Calculated properties

r²SCAN run on CaPtIn2 [Cmcm] finished: magnetic moment = 0.00 μB per atom
r2SCAN+rVV10 run on Ga2Te11(NH2)2 [P1] finished: magnetic moment = 0.00 μB per atom
r2SCAN+rVV10 run on Ca3Al2As4 [Pnnm] finished: magnetic moment = 0.00 μB per atom
r²SCAN run on NaTl6 [P-6m2] finished: magnetic moment = 0.00 μB per atom
r2SCAN+rVV10 run on NaRu2As2 [I4/mmm] finished: magnetic moment = 0.00 μB per atom
r2SCAN+rVV10 run on LuGaI [P-3m1] finished: magnetic moment = 0.00 μB per atom
r2SCAN+rVV10 run on CsZr2Se4 [P2_1/m] finished: magnetic moment = 0.00 μB per atom
PBE run on Na2LiTl2 [I4/mmm] finished: magnetic moment = 0.00 μB per atom
HSE06 run on NaAlS2 [R-3m] finished: magnetic moment = 0.00 μB per atom
rev-vdW-DF2 run on CuAuCl4 [C2/c] finished: magnetic moment = 0.00 μB per atom
PBEsol run on LaSi2 (lanthanum disilicide) [P6/mmm] finished: magnetic moment = 0.00 μB per atom
PBEsol run on YPt2In [P6_3/mmc] finished: magnetic moment = 0.00 μB per atom